At the hybrid DFT (HSE06) level, a Ba atom occupying a Ta lattice site (Ba_Ta) in LiNbO3-type LiTaO₃ shows a nearest-neighbour Ba–O distance, charge state -3 of 2.35 Å and an off-centre displacement of the Ba atom at charge -3 of 0.39 Å.